4-layer stack of H-MoTe2 in AbA BaB AbA BaB stacking, sites lettered from the bottom, anions in capitals | r2SCAN+rVV10 (remark: not checked against measurements) | mean electrostatic potential at the atomic positions in layer 2 referenced to that in layer 1 (bottom layer counted first) 6.6 mV | interlayer electron transfer from layer 1 up to layer 2 -0.12 ×10¹² cm⁻² | mean electrostatic potential at the atomic positions in layer 3 referenced to that in layer 2 (bottom layer counted first) 0.0 mV | interlayer electron transfer from layer 2 up to layer 3 0.00 ×10¹² cm⁻² | mean electrostatic potential at the atomic positions in layer 4 referenced to that in layer 3 (bottom layer counted first) -6.6 mV | interlayer electron transfer from layer 3 up to layer 4 0.12 ×10¹² cm⁻²
4 ML thick WS$_{2}$ film stacked as AbA-CaC-AcA-CbC, sites lettered from the bottom, anions in capitals | optB86b-vdW (remark: not checked against measurements) | mean electrostatic potential at the atomic positions in layer 2 referenced to that in layer 1 (bottom layer counted first) 63.8 mV | mean electrostatic potential at the atomic positions in layer 3 referenced to that in layer 2 (bottom layer counted first) 0.0 mV | mean electrostatic potential at the atomic positions in layer 4 referenced to that in layer 3 (bottom layer counted first) -63.8 mV